low-density amorphous InGaZnO$_4$ (5.53 g/cm³), In atom (neighbours O at 2.08, 2.13, 2.13, 2.22 and 2.39 Å; nearest metal Zn at 3.13 Å; 2.81 Å from the defect) at an O vacancy holding one H (charge 0; as H on metal; the missing O was bonded to 3 In and 1 Ga; nearest metals In at 1.9 Å, Zn at 2.1 Å, In at 2.3 Å, Ga at 3.0 Å and Ga at 3.5 Å) by HSE06 on r2SCAN geometries (remark: a learned potential made the glass; this form is never the stable one in HSE06) => s-orbital spin population in the atom's PAW sphere 0.011 electrons, atomic p spin population (PAW sphere) 0.006 electrons, local d spin magnetization in the PAW sphere 0.001 electrons
acetic acid adsorbed on α-cristobalite SiO2(101) with 2.4 OSiMe3 and 2.4 OH per nm², non-dissociative adsorption, θ = 0.61 nm⁻² by r2SCAN+rVV10 (remark: distant slab atoms move, so it may depend on the cell's size; one of several forms of this termination; at best metastable, as a reacted form is lower in r2SCAN+rVV10) => d$_{min}$(H···O) of O-H···O hydrogen bonds, adsorbate H to acceptor 1.71 angstrom, largest change in carbon-oxygen bond length on adsorption -0.030 angstrom, largest change in oxygen-hydrogen bond length on adsorption 0.024 angstrom, largest change in carbon-hydrogen bond length on adsorption 0.001 angstrom